Simulation summary

## RhYGe (space group Cmcm)
DFT (r2SCAN) results
mean Y Bader volume: 15.4 Å3
mean Rh Bader volume: 20.4 Å3
mean Ge Bader volume: 20.4 Å3

## GeIrS4 (space group C2/m)
r2SCAN+rVV10 results
volume per atom: 19 Å3/atom

## CaAs (space group P63/mmc)
r2SCAN+rVV10 results
closest As–As contact distance: 2.86 Å
nearest-neighbour bond length d(Ca–As): 3.00 Å

## K2H(BH4) (space group Imm2)
r2SCAN shifted to the HSE06 gap results
threshold energy for direct absorption of 1 per micrometer: 4.92 eV
calculated absorption onset relative to the band gap: 0.02 eV
threshold energy for direct absorption of 10 per micrometer: 5.23 eV
optical absorption coefficient for vertical transitions at a wavelength of 589 nm: 0.00 per μm
ideal solar cell efficiency for a 0.5 μm thick absorber with direct absorption only: 0.0 %

## GdNiP (space group P63/mmc)
DFT (r2SCAN) results
spectral reflectance R(λ) at 450 nm: 36 %
spectral reflectance R(λ) at 550 nm: 37 %
spectral reflectance R(λ) at 633 nm: 42 %
spectral reflectance R(λ) at 650 nm: 43 %

## thulium nickelate perovskite (space group P21/c)
r2SCAN+U results
effective mass of electrons along the crystallographic b axis: 0.96 m_e
electron effective mass at 14° from [10−1]: 1.7 m_e
electron effective mass at 22° from [101]: 2.3 m_e

## Rb3TlV2O8 (space group P-3m1)
DFT (r2SCAN) results
electric field gradient V_zz at Tl: -1.47 ×10²¹ V/m²
EFG asymmetry (Tl): 0.00
electric field gradient V_zz at V: -2.51 ×10²¹ V/m²
EFG asymmetry (V): 0.00
V quadrupolar coupling magnitude: 3.16 MHz
highest ν_NQR(V): 0.676 MHz

## AgLuS2 (space group I41/amd)
DFT (r2SCAN) results
electron eff. mass (ab plane): 0.32 m_e
electron effective mass along [001]: 0.27 m_e